{"compound": "CdMgHF3", "space_group": "No. 63", "system": "under biaxial strain of +1.5% in the (001) plane, other dimensions fixed", "method": "GGA-PBEsol", "ΔE vs. the undeformed cell [meV per atom]": 2.305, "average in-plane stress (tensile positive) [GPa]": 2.332}
{"compound": "HfZrO4", "space_group": "P-4m2", "system": "-0.75% biaxial strain in the (001) plane", "method": "GGA-PBE", "unit-cell parameter a [Å]": 3.578, "c-axis lattice parameter [Å]": 5.272, "crystallographic density Dx [g/cm^3]": 8.208, "mean nearest-neighbor separation [Å]": 2.064, "shortest O–neighbor distance in the first coordination shell [Å]": 2.059, "largest O–ligand distance in the first coordination shell [Å]": 2.070}
{"compound": "intermetallic AgInCuSn", "space_group": "No. 6", "system": "P = 1 GPa", "method": "GGA-PBE", "largest Sn–ligand distance in the first coordination shell [Å]": 3.311, "relative change in volume ΔV/V0 [%]": -1.667}
{"compound": "Mg2Pb2As3P", "space_group": "R3m", "method": "PW91", "N(EF) [states/eV per atom]": 0.092}
{"compound": "hafnium titanium oxide Hf3TiO8", "space_group": "No. 121", "method": "MACE-MPA-0 (machine-learned potential)", "enthalpy of formation [eV per atom]": -3.56}
{"compound": "GeSi6C", "space_group": "No. 6", "system": "+2.4% strain along [010], no Poisson relaxation", "method": "MACE-MPA-0 (machine-learned potential)", "ΔE vs. the undeformed cell [meV per atom]": 3.419, "longitudinal stress in uniaxial tension (+) or compression (−) [GPa]": 2.577}
{"compound": "indium gallium aluminum phosphide InGa4AlP6", "space_group": "No. 8", "system": "under biaxial strain of +1.5% in the (100) plane, other dimensions fixed", "method": "HSE06@PBE", "calculated minimum direct energy gap [eV]": 2.080}
{"compound": "Hg2Pb2SeTe3", "space_group": "No. 8", "system": "+2.4% uniaxial strain parallel to [010]", "method": "GGA-PBEsol", "calculated minimum direct energy gap [eV]": 0.485}
{"compound": "MgZnSSe", "space_group": "P3m1", "method": "MS2", "calculated minimum direct energy gap [eV]": 1.952}
{"compound": "intermetallic HfZrVRe3", "space_group": "No. 186", "system": "(0001) plane strained biaxially by +3%", "method": "GGA-PBE", "mean atomic volume [Å^3/atom]": 17.7}
{"compound": "B6N5Sb", "space_group": "No. 8", "method": "LDA", "mean atomic volume [Å^3/atom]": 12.1}
{"compound": "tin germanide SnGe", "space_group": "No. 156", "method": "PET-OMAD-S (machine-learned potential)", "mean atomic volume [Å^3/atom]": 28.6}